Calculated properties

MACE-MPA-0 (machine-learned potential) gives tetragonal Be2Hg2ZnS5 in No. 119 a bulk modulus K of 66 GPa.

PET-OMat-S (machine-learned potential) gives monoclinic Ba4Tl3InBi4 in No. 8 a bulk modulus K of 24 GPa.

PET-OMAD-S+D3(BJ) (machine-learned potential) gives monoclinic Li2Ga2S2TeSe in No. 5 a bulk modulus K of 42 GPa.

DFT (PBEsol) predicts that monoclinic ZrSnO4 in No. 14 has a bulk modulus K of 200 GPa.

Hartree-Fock gives MgAl2Se4 in I-4 a bulk modulus K of 40 GPa.

PET-OMAD-S (machine-learned potential) predicts that tetragonal HfZrTi2N4 in No. 139 has a bulk modulus K of 267 GPa.

DFT (PBEsol) gives orthorhombic CsLu2F7 in No. 65 a bulk modulus K of 69 GPa.

DFT (PBEsol) predicts that rhombohedral Ti2Co3Cu in No. 166 has a bulk modulus K of 193 GPa.

MACE-MPA-0 (machine-learned potential) predicts that YHfRuIr in I4/mmm has a bulk modulus K of 161 GPa.

HSE06 hybrid DFT gives orthorhombic Y2Ru4Ge2AsP in No. 38 a bulk modulus K of 160 GPa.

r2SCAN meta-GGA predicts that tetragonal Rb2HfBr6 in No. 87 has a bulk modulus K of 12 GPa.

DFT (PBEsol) gives orthorhombic Ga3AlAsSb3 in No. 25 a bulk modulus K of 56 GPa.

PET-OMAD-S (machine-learned potential) predicts that triclinic BeGa2Te3Se in No. 1 has a bulk modulus K of 38 GPa.

PET-OMAD-S (machine-learned potential) predicts that Mg3P2 in P-3m1 has a bulk modulus K of 62 GPa.

PET-OMat-S (machine-learned potential) predicts that Ca2CuIn in P4/mmm has a bulk modulus K of 37 GPa.

HSE06 hybrid DFT gives rhombohedral Gd3GaO6 in No. 146 a bulk modulus K of 145 GPa.

DFT (PBEsol) predicts that trigonal VInBiF6 in No. 143 has a bulk modulus K of 16 GPa.

PET-OMAD-S (machine-learned potential) predicts that tetragonal Y2ZrP3 in No. 139 has a bulk modulus K of 96 GPa.

PET-OMAD-S (machine-learned potential) gives monoclinic AlGa2P2Sb in No. 8 a bulk modulus K of 68 GPa.

PET-OMat-S (machine-learned potential) gives triclinic NaAg2BiBrCl5 in No. 1 a bulk modulus K of 19 GPa.

DFT (PBEsol) predicts that La2Pd3NiAl2 in P3m1 has a bulk modulus K of 91 GPa.

HISS predicts that tetragonal ZrNiCuSi2 in No. 119 has a bulk modulus K of 178 GPa.

DFT (PBEsol) gives orthorhombic Ca2Rh3 in No. 71 a bulk modulus K of 100 GPa.

DFT (PBEsol) gives orthorhombic CuSbTe in No. 31 a bulk modulus K of 71 GPa.

DFT (PBEsol) gives tetragonal Ba5Bi2OTe in No. 123 a bulk modulus K of 34 GPa.

PET-OMAD-S (machine-learned potential) predicts that Ag2InBSe4 in I-4 has a bulk modulus K of 64 GPa.

PET-OMat-S (machine-learned potential) gives orthorhombic Zr4Nb4Sn3Ge in No. 38 a bulk modulus K of 127 GPa.

HSE06 hybrid DFT predicts that cubic GaVO4 in No. 227 has a bulk modulus K of 198 GPa.

DFT (PBEsol) gives hexagonal MoWRh6 in No. 187 a bulk modulus K of 314 GPa.

DFT (PBEsol) predicts that tetragonal NbRuCu2 in No. 123 has a bulk modulus K of 214 GPa.

PET-MAD-S 1.6 (machine-learned potential) gives tetragonal VPd3Cu2 in No. 123 a bulk modulus K of 153 GPa.

PET-OMat-S (machine-learned potential) gives tetragonal MnV3P2 in No. 107 a bulk modulus K of 158 GPa.